Calculated properties

zinc-blende GaAs in F-43m, B on Ga's site next to a vacancy of Ga, charge -1, spin 1, about Cs symmetry, nucleus: As with 4 Ga at 2.45 to 2.48 Å, 4.07 Å from the atom with the most spin, mean of 2 alike by PBEsol on HSE06 geometries => arsenic-75 quadrupolar coupling constant CQ 10.4 MHz, spin-up minus spin-down electron count in the atom's Voronoi cell 0.041 electrons